Calculated properties

[ωB97M-V/SMD//B3LYP-D4] aqueous SiF3-GeH3 + OH⁻ reaction (Si–Ge cleavage, SiGe cluster model), with 3 extra explicit water molecules and 1 M etchant, via an associative route (remark: this method missed its lab check): product-complex free energy at 25 °C, referenced to the free reactants = -167.5 kJ/mol